{"compound": "CdIn2Se4", "space_group": "Ama2", "method": "PBE+D3(BJ)", "remark": "doubtful: it includes the strain energy of another functional's geometry", "relative energy E_rel (reference: I-42m ordering) [meV per atom]": 17.86}
{"compound": "Hf3ZrO8", "space_group": "Amm2", "method": "WC", "remark": "doubtful: it includes the strain energy of another functional's geometry", "relative energy E_rel (reference: I-42m ordering) [meV per atom]": -0.012}